[r2SCAN+rVV10] BaGa2Se4 [I422]: NLO coefficient d_powder = 0.00 pm/V, maximum second-order NLO coefficient d for co-polarized fundamental and SH waves = 0.00 pm/V
[r2SCAN meta-GGA] TiCoBi [F-43m]: NLO coefficient d_powder = 14.4 pm/V, maximum second-order NLO coefficient d for co-polarized fundamental and SH waves = 19.7 pm/V, RI = 4.517, Miller coefficient = 0.002 pm/V
[r2SCAN meta-GGA] ordered Mg0.75Zn0.25Te [P-43m]: NLO coefficient d_powder = 13.4 pm/V, maximum second-order NLO coefficient d for co-polarized fundamental and SH waves = 18.3 pm/V, RI = 2.36, Miller coefficient = 0.140 pm/V
[r2SCAN meta-GGA] SrSi7P10 [P1]: NLO coefficient d_powder = 85.4 pm/V, maximum second-order NLO coefficient d for co-polarized fundamental and SH waves = 160 pm/V, Miller coefficient = 0.111 pm/V
[r2SCAN meta-GGA] Ba(BF4)(PF6) [P-62m]: NLO coefficient d_powder = 0.03 pm/V, maximum second-order NLO coefficient d for co-polarized fundamental and SH waves = 0.04 pm/V, Miller coefficient = 0.042 pm/V
[r2SCAN meta-GGA] RbB3O5 [P2_12_12_1]: NLO coefficient d_powder = 0.07 pm/V, maximum second-order NLO coefficient d for co-polarized fundamental and SH waves = 0.09 pm/V, Miller coefficient = 0.029 pm/V
[r2SCAN meta-GGA] ordered InSe0.5S0.5 [P3m1]: NLO coefficient d_powder = 45.8 pm/V, maximum second-order NLO coefficient d for co-polarized fundamental and SH waves = 99.2 pm/V, Miller coefficient = 0.292 pm/V
[r2SCAN meta-GGA] BaSiTeO6 [P312]: NLO coefficient d_powder = 1.98 pm/V, maximum second-order NLO coefficient d for co-polarized fundamental and SH waves = 2.87 pm/V, Miller coefficient = 0.193 pm/V
[r2SCAN meta-GGA] Ag2AuPS4 [Fmm2]: NLO coefficient d_powder = 17.7 pm/V, maximum second-order NLO coefficient d for co-polarized fundamental and SH waves = 30.6 pm/V, Miller coefficient = 0.087 pm/V
[r2SCAN meta-GGA] AgAlGeO4 [I-4]: NLO coefficient d_powder = 0.46 pm/V, maximum second-order NLO coefficient d for co-polarized fundamental and SH waves = 0.63 pm/V, Miller coefficient = 0.054 pm/V
[r2SCAN meta-GGA] NaSi2O4(OH)·H2O [Fdd2]: NLO coefficient d_powder = 0.08 pm/V, maximum second-order NLO coefficient d for co-polarized fundamental and SH waves = 0.19 pm/V, Miller coefficient = 0.040 pm/V
[r2SCAN meta-GGA] ZnBeSe2 [I-42d]: NLO coefficient d_powder = 9.29 pm/V, maximum second-order NLO coefficient d for co-polarized fundamental and SH waves = 12.7 pm/V, Miller coefficient = 0.074 pm/V
[r2SCAN meta-GGA] TlSrVO4 [P2_12_12_1]: NLO coefficient d_powder = 0.12 pm/V, maximum second-order NLO coefficient d for co-polarized fundamental and SH waves = 0.16 pm/V, Miller coefficient = 0.004 pm/V
[r2SCAN meta-GGA] ordered Ge0.25Si0.75 [P-4m2]: NLO coefficient d_powder = 1.28 pm/V, maximum second-order NLO coefficient d for co-polarized fundamental and SH waves = 1.75 pm/V, Miller coefficient = 0.001 pm/V
[r2SCAN meta-GGA] C5H9LuN2O8 [C222_1]: NLO coefficient d_powder = 0.26 pm/V, maximum second-order NLO coefficient d for co-polarized fundamental and SH waves = 0.35 pm/V, Miller coefficient = 0.072 pm/V
[r2SCAN meta-GGA] BaCu2SiSeS3 [P1]: NLO coefficient d_powder = 13.1 pm/V, maximum second-order NLO coefficient d for co-polarized fundamental and SH waves = 23.4 pm/V, Miller coefficient = 0.121 pm/V
[r2SCAN meta-GGA] Cd3BeSe4 [P-43m]: NLO coefficient d_powder = 16.0 pm/V, maximum second-order NLO coefficient d for co-polarized fundamental and SH waves = 21.9 pm/V, RI = 2.512, Miller coefficient = 0.107 pm/V
[r2SCAN meta-GGA] Zn3BeTe4 [P-43m]: NLO coefficient d_powder = 29.5 pm/V, maximum second-order NLO coefficient d for co-polarized fundamental and SH waves = 40.4 pm/V, RI = 2.754, Miller coefficient = 0.104 pm/V
[r2SCAN meta-GGA] Al5As3S3 [Pmm2]: NLO coefficient d_powder = 11.0 pm/V, maximum second-order NLO coefficient d for co-polarized fundamental and SH waves = 16.0 pm/V, Miller coefficient = 0.086 pm/V
[r2SCAN meta-GGA] GeSbF5 [P1]: NLO coefficient d_powder = 1.15 pm/V, maximum second-order NLO coefficient d for co-polarized fundamental and SH waves = 1.93 pm/V, Miller coefficient = 0.193 pm/V
[r2SCAN meta-GGA] MgHgZn2Se4 [I-42m]: NLO coefficient d_powder = 27.3 pm/V, maximum second-order NLO coefficient d for co-polarized fundamental and SH waves = 37.3 pm/V, Miller coefficient = 0.165 pm/V
[r2SCAN meta-GGA] PtSnO4 [I41md]: NLO coefficient d_powder = 37.1 pm/V, maximum second-order NLO coefficient d for co-polarized fundamental and SH waves = 46.1 pm/V, Miller coefficient = 0.224 pm/V
[r2SCAN meta-GGA] CaMo2O7 [P2_1]: NLO coefficient d_powder = 0.26 pm/V, maximum second-order NLO coefficient d for co-polarized fundamental and SH waves = 0.46 pm/V, Miller coefficient = 0.046 pm/V
[r2SCAN meta-GGA] Cu3NbSe2S2 [Cmm2]: NLO coefficient d_powder = 8.69 pm/V, maximum second-order NLO coefficient d for co-polarized fundamental and SH waves = 11.7 pm/V, Miller coefficient = 0.051 pm/V
[r2SCAN+rVV10] Cs3As2Cl9 [P-3m1]: NLO coefficient d_powder = 0.00 pm/V, maximum second-order NLO coefficient d for co-polarized fundamental and SH waves = 0.00 pm/V
[r2SCAN meta-GGA] ordered GeSe0.75S0.25 [Pmn2_1]: NLO coefficient d_powder = 320 pm/V, maximum second-order NLO coefficient d for co-polarized fundamental and SH waves = 709 pm/V, Miller coefficient = 0.040 pm/V
[r2SCAN meta-GGA] Li2GeF6 [P321]: NLO coefficient d_powder = 0.01 pm/V, maximum second-order NLO coefficient d for co-polarized fundamental and SH waves = 0.01 pm/V, Miller coefficient = 0.007 pm/V
[r2SCAN meta-GGA] SrBi2Ta2O9 [Cmc2_1]: NLO coefficient d_powder = 1.80 pm/V, maximum second-order NLO coefficient d for co-polarized fundamental and SH waves = 3.44 pm/V, Miller coefficient = 0.041 pm/V
[r2SCAN meta-GGA] GaAlSe3 [Cc]: NLO coefficient d_powder = 29.7 pm/V, maximum second-order NLO coefficient d for co-polarized fundamental and SH waves = 55.5 pm/V, Miller coefficient = 0.201 pm/V
[r2SCAN meta-GGA] PtGeSe [Pca21]: NLO coefficient d_powder = 52.0 pm/V, maximum second-order NLO coefficient d for co-polarized fundamental and SH waves = 115 pm/V, Miller coefficient = 0.009 pm/V
[r2SCAN meta-GGA] Sr8PtSi2O14 [C2]: NLO coefficient d_powder = 0.70 pm/V, maximum second-order NLO coefficient d for co-polarized fundamental and SH waves = 1.55 pm/V, Miller coefficient = 0.045 pm/V
[r2SCAN meta-GGA] InAl3Te4 [P63mc]: NLO coefficient d_powder = 5.07 pm/V, maximum second-order NLO coefficient d for co-polarized fundamental and SH waves = 12.0 pm/V, Miller coefficient = 0.019 pm/V